{"formula": "gaseous Nb(NMe2)", "case": "name: (dimethylamido)niobium", "xc": "ωB97X-D3(BJ)", "Hirshfeld charge on Nb [e]": 0.18, "NMe₂ fragment Hirshfeld charge [e]": -0.18, "Hirshfeld spin density on Nb": 3.89, "integrated spin density on the dimethylamido moiety (Hirshfeld partitioning)": 0.11}
{"formula": "Si(111) with a full top-site H termination (one H per top Si atom) after adsorbing 0.9 HF per nm²", "case": "1.15 nm^2 surface supercell", "xc": "HSE06//r2SCAN+rVV10", "remark": "a rebuilt layer, which a real surface needn't reach; r2SCAN+rVV10 missed its lab check on level shifts", "vacuum potential energy step change from the unmodified surface, relative to the deep-slab potential [eV]": 0.41}
{"formula": "gas-phase reaction Bi(OiPr)3 → Bi(OH)(OiPr)2 + propene", "xc": "PBE0-D3(BJ)", "imaginary frequency of the transition state (absolute value) [cm-1]": 1797, "C-H distance of the breaking bond at the TS [Å]": 1.329, "O-C distance of the breaking bond at the TS [Å]": 2.013, "dTS(O-H), forming bond [Å]": 1.315}
{"formula": "reaction SiCl* + H* → HCl* + Si* on Co/Si-terminated CoSi(100) precovered with 16.2 Si per nm²", "case": "cell cross-section 1.17 nm^2", "xc": "r2SCAN+rVV10//rev-vdW-DF2", "remark": "the same calculation in rev-vdW-DF2 missed its lab check on clean surfaces' barriers; the barrier may be far too high, as the path may not begin at the reactant's lowest pose; the surface itself rearranges; the layer rearranges into a lower form than its reference; the layer is metastable; the slab's lower magnetic state isn't used; it binds differently on the clean surface", "difference in gas-referenced transition-state energy between the covered and clean surfaces (covered − clean) [eV]": 0.44}
{"formula": "amorphous In-Ga-Zn-O (In:Ga:Zn = 1:2:1)", "case": "Ga atom (bonded to 4 O; 3.50 Å from the defect) at an O vacancy (charge 0; the missing O was bonded to 1 In, 2 Ga and 1 Zn; nearest metals In at 1.4 Å, Ga at 1.8 Å, Zn at 2.5 Å, Ga at 2.5 Å and Ga at 3.5 Å)", "xc": "DFT (r2SCAN)", "remark": "such values missed their lab check; a learned potential made the glass; the sign means little, as η is near 1", "C_Q(⁷¹Ga) [MHz]": -19.2, "EFG asymmetry parameter η": 0.95}
{"formula": "bare (110) face of molybdenum", "case": "reaction CHO2* → H* + CO2 at a full inhibitor layer of HCOOH (bound by HCOOH → CHO2* + ½ H2; 7.2 per nm²), simulation cell cross-section 1.54 nm²", "xc": "RPBE//r2SCAN+rVV10", "remark": "r2SCAN+rVV10 missed its lab check on layers' densities and losses; a higher saddle may lie on the way", "energy barrier to reaction [eV]": 1.42}
{"formula": "isolated neutral Be–B diatomic system", "case": "stationary B atom bombarded by Be at the stated lab energy, classical treatment, repulsive wall only, lowest state found", "xc": "scalar-relativistic r2SCAN", "remark": "not checked against measurements", "nuclear stopping cross section per target atom at a projectile energy of 183 eV [eV Å²]": 80.5, "nuclear stopping cross section per target atom at a projectile energy of 550 eV [eV Å²]": 99.1, "nuclear stopping cross section per target atom at a projectile energy of 1834 eV [eV Å²]": 104, "nuclear stopping cross section per target atom at a projectile energy of 5501 eV [eV Å²]": 81.5}
{"formula": "Ta(CH3O)2* dissociation into Ta(CH3O)* + CH3O* on the nitrogen-terminated (10-11) surface of ε-TaN", "xc": "optB88-vdW//rev-vdW-DF2", "remark": "the same calculation in rev-vdW-DF2 missed its lab check", "activation energy from the adsorbed reactant [eV]": 0.86}
{"formula": "reaction PtF2(g) + e⁻ → PtF(g) + F⁻(g)", "xc": "r2SCAN-D4//ωB97X-D3(BJ)", "remark": "not checked against measurements", "thermodynamic threshold (T = 0 K) [eV]": 1.81}
{"formula": "InAl7N8", "sg": "Cm", "case": "Be on In's site, an ordered alloy", "xc": "hybrid DFT (HSE06)", "remark": "the host's gap may be too narrow; not checked against measurements", "ε(0/−) − Ev [eV]": 1.03, "Ec − ε(0/−) [eV]": 3.52}
{"formula": "monoclinic hafnium oxide", "sg": "No. 14", "case": "substitutional B on the Hf site, total magnetic moment 1 μB for q = 0 and 0 μB for q = -1", "xc": "hybrid DFT (HSE06)", "remark": "it has rearranged away from the named sites; from an extrapolated curve; such values missed their lab check", "Franck–Condon shift dFC in charge state 0, from the geometry of charge state -1 [eV]": 1.14, "electron–phonon coupling strength (Huang–Rhys factor) in charge state 0, from the geometry of charge state -1": 34}
{"formula": "SiOCN glass (H atomic fraction 11%, model stoichiometry Si40O40N18C10H14)", "case": "reaction Si-N + H2O → Si-OH + H-N of one molecule with one Si-N bond, at one 1.76 Å bond picked as typical, with the attacked Si bonded to 2 O and 2 N, and the leaving N to 3 Si at angles of 119° and 124° to the bond, with the molecule beside it, before it reacts", "xc": "r2SCAN+rVV10", "remark": "the glass is a bond-switching model", "distance of the departing nitrogen atom from the attacked silicon atom [Å]": 1.76, "internuclear distance r between the attacked silicon and the oxygen of the attacking molecule [Å]": 4.29, "r(O_mol···H_transferred) [Å]": 0.97, "interatomic distance between the departing N and the migrating H [Å]": 5.86}
{"formula": "the gas-phase dissociative ionization e⁻ + OSiMe3 → SiMe3⁺ + O + 2 e⁻", "case": "parent molecule: trimethylsiloxyl radical", "xc": "ωB97M-V//ωB97X-D3(BJ)", "remark": "not checked against measurements", "thermodynamic threshold (T = 0 K) [eV]": 11.11}
{"formula": "α-cristobalite SiO2(101) with 4.9 single silanols per nm²", "case": "surface O atom (bonded to H and Si, and to La of the adsorbate; 0.1 Å above the adsorbate-free surface's top heavy atom) beside intact adsorbed LaCp3, coverage 0.61 per nm²", "xc": "HSE06 ΔSCF on r2SCAN+rVV10 geometries", "remark": "its lab check passed, but had no case like this", "O 1s core-electron binding energy (CEBE) from the adsorbate-free substrate's vacuum level on a scale anchored to one measured line [eV]": 538.74, "ΔBE(O 1s) vs. the substrate peak [eV]": 0.79}
{"formula": "cobalt", "sg": "No. 194", "case": "randomly distributed O interstitials, concentration of 6.2 per 100 lattice sites, magnetic moments initialized parallel", "xc": "DFT-PBEsol", "volumetric mass density [g/cm3]": 9.14, "volume change relative to the perfect crystal with the same number of lattice sites (uncertainty at least 0.5 percentage points) [%]": 5.3}
{"formula": "InGaZnO4 in a low-density amorphous state at 5.24 g/cm³", "case": "O atom (bonded to 2 In and 1 Ga; 2.99 Å from the defect) at an O vacancy holding one H (charge -1; as H on metal; the missing O was bonded to 2 In and 1 Ga; nearest metals Ga at 1.8 Å, In at 2.2 Å, In at 2.5 Å, Ga at 3.2 Å and In at 3.5 Å)", "xc": "HSE06 on r2SCAN geometries", "remark": "such values missed their lab check; a learned potential made the glass; metals trap two of the electrons, and in HSE06 such forms are almost never as stable as charge +1; includes a lasting rearrangement of the glass", "¹⁷O QCC (C_Q) [MHz]": 5.54}
{"formula": "Cu(111) (clean surface)", "case": "ordered monolayer of the amine C6H7N (R-NH2 → RNH2*, R = phenyl), packing density 4.55 molecules/nm², 2 per supercell", "xc": "optB88-vdW on rev-vdW-DF2 geometries", "remark": "not checked against measurements; not every molecule is bonded to the surface", "energy change per molecule on reaction of the gas with the uncoated surface (negative if energy is released) [eV]": -1.00}
{"formula": "wurtzite AlN", "sg": "P63mc", "case": "Fe on Al's site", "xc": "hybrid DFT (HSE06)", "remark": "this method missed its lab check on levels", "emission FWHM at 300 K for hole capture in charge state -1 [eV]": 0.59}
{"formula": "OH adsorbed on bare Al(111)", "case": "coverage 0.91 per nm², intact", "xc": "vdW-DF2", "remark": "may include a relaxation of the slab itself", "shortest bond from adsorbate O to surface Al [Å]": 1.94}
{"formula": "protonolysis reaction GeCl4(g) + HCOOH(g) → GeCl3OCHO(g) + HCl(g)", "xc": "transition-state theory with Eckart tunneling on PW6B95-D3(BJ)//ωB97X-D3(BJ)", "remark": "the same calculation in ωB97M-V missed its lab check on rates", "log₁₀ of the rate coefficient in cm³ molecule⁻¹ s⁻¹ at 100 °C in the high-pressure limit": -25.3, "log₁₀ of the rate coefficient in cm³ molecule⁻¹ s⁻¹ at 200 °C in the high-pressure limit": -23.0, "log₁₀ of the rate coefficient in cm³ molecule⁻¹ s⁻¹ at 300 °C in the high-pressure limit": -21.4, "log₁₀ of the rate coefficient in cm³ molecule⁻¹ s⁻¹ at 400 °C in the high-pressure limit": -20.3}
{"formula": "F-43m SiGe with [In_Si] = 1.5×10²¹ cm⁻³ (6.25% of Si sites)", "case": "ordered alloy, periodic dopants in charge state q = 0, undoped lattice parameters from r2SCAN", "xc": "DFT (r2SCAN)", "remark": "not checked against measurements", "average relative change in lattice parameter for an unconstrained cell [%]": 0.577, "Δa/a per unit doping concentration [Å³]": 3.94, "calculated energy gap change attributable purely to doping-induced lattice strain [eV]": 0.027}
{"formula": "gaseous As(CF3)", "case": "name: (trifluoromethyl)arsenic", "xc": "ωB97X-D3(BJ)", "R_As–C [Å]": 2.004}
{"formula": "Si40O70 model of amorphous SiOₓ with x = 1.75", "case": "one H2O molecule, at one cell's limiting aperture, a ring window of 7 Si and 5 O atoms, centered 1.97 Å from the closest atom of the undeformed glass, nearest contact H–O 2.16 Å", "xc": "r2SCAN+rVV10", "remark": "the glass is a bond-switching model", "jump distance [Å]": 4.5, "greatest start-to-end displacement of an atom of the glass matrix in the activated hop [Å]": 0.5, "ΔE‡ for that one hop from the shallower to the deeper site (coarser settings) [eV]": 0.70, "hopping barrier for that one jump from its deeper minimum, using coarser settings [eV]": 1.02}
{"formula": "monoclinic HfO2 (P21/c) alloyed with Ti at 25% of the metal sites", "case": "zero stress, one Hf24Ti8O64 special quasirandom structure (SQS)", "xc": "r2SCAN+rVV10", "effective coordination of Ti atoms": 6.0, "average length of bonds to Ti [Å]": 2.007, "effective coordination of Hf atoms": 6.7, "average length of bonds to Hf [Å]": 2.116, "effective coordination of O atoms": 3.3, "average length of bonds to O [Å]": 2.089}
{"formula": "rock salt GaN with Ca on 8.33% of the cation sites and Ti on 8.33% of the cation sites", "case": "stress-free, one quasi-random Ga40Ca4Ti4N48 cell", "xc": "r2SCAN+rVV10", "remark": "not checked against measurements", "a-axis lattice constant [Å]": 4.278}
{"formula": "cubic diamond (carbon)", "case": "C interstitial next to a H interstitial, defect charge +1, Cs point symmetry", "xc": "RPBE at r2SCAN's lattice", "C-H bond distance at the defect site [Å]": 1.020}
{"formula": "chlorine-passivated germanium (110) surface", "case": "neutral C atom on Ge's site, periodic surface cell, 1.36 nm²", "xc": "rev-vdW-DF2//r2SCAN+rVV10", "remark": "r2SCAN+rVV10 missed its lab check; includes the strain of a crowded layer", "E_seg(6→surface), negative = favourable [eV]": -0.54, "subsurface segregation energy from layer 6 to layer 2, negative if favored [eV]": -0.60, "subsurface segregation energy from layer 6 to layer 3, negative if favored [eV]": -0.21, "E_seg(6→4), negative = favourable [eV]": -0.10}
{"formula": "gas-phase ion-pair formation e⁻ + CH2=CMeCOOMe → CH3C(CH2)CO⁺ + OCH3⁻ + e⁻", "case": "parent molecule: methyl methacrylate", "xc": "PBE0-D3(BJ)//ωB97X-D3(BJ)", "remark": "not checked against measurements", "thermodynamic threshold (T = 0 K) [eV]": 9.43}
{"formula": "gas-phase reaction of Co(CO)2(NO) with HI giving the oxidative-addition product CoHI(CO)2(NO)", "xc": "PW6B95-D3(BJ)//ωB97X-D3(BJ)", "remark": "the same calculation in ωB97M-V missed its lab check on transition metals' reaction enthalpies; spin-contaminated; the path may end in a higher isomer of the product", "enthalpy of reaction at 298 K [kJ mol⁻¹]": -56.8}
{"formula": "tantalum at the coincidence-lattice interface of copper (111) with the nitrogen-terminated (111) face of TiN", "case": "minimum-energy site, areal solute density 1/0.66 nm⁻², commensurate 4:3 surface cells, θ = 30°, ε(TiN) = -2.4%, -2.4%", "xc": "DFT (r2SCAN)", "remark": "an idealized interface, with no sites tried inside the TiN; the two sides sheared, so it depends on the coverage", "nearest N neighbour distance from the Ta solute [Å]": 1.99, "nearest Cu neighbour distance from the Ta solute [Å]": 2.57, "Bader partial charge of the Ta impurity atom [e]": 1.94, "Hirshfeld spin moment of the Ta solute [Bohr magnetons]": 0.00, "Ta solute Voronoi volume [Å³]": 11.0}
{"formula": "wurtzite GaN with Ca on 12.5% of the cation sites and Si on 12.5% of the cation sites", "case": "stress-free, one quasi-random Ga36Ca6Si6N48 cell", "xc": "hybrid DFT (HSE06)", "remark": "this method missed its lab check", "calculated band gap (counting any defect levels) [eV]": 2.57}
{"formula": "the reaction Rh(EtCp)(CO)2* + H* → Rh(CO)2* + EtCpH* on Rh(111)", "case": "EtCpH: 1-ethylcyclopentadiene", "xc": "r2SCAN+rVV10//rev-vdW-DF2", "remark": "this method puts whole depositions too far uphill; the slab's lower magnetic state isn't used", "ΔE_rxn (species adsorbed separately) [eV]": -0.25}